First-principles data

* amorphous silicon magnesium oxynitride (Si0.95Mg0.05O0.876N0.716): r²SCAN with HSE06's shift (remark: a learned potential made the glass) calculated Tauc gap 4.93 eV, refractive index at 633 nm 1.737
* amorphous aluminum hafnium oxynitride (Al0.54Hf0.46O1.153N0.384): r²SCAN with HSE06's shift (remark: a learned potential made the glass) calculated Tauc gap 4.34 eV, refractive index at 633 nm 2.041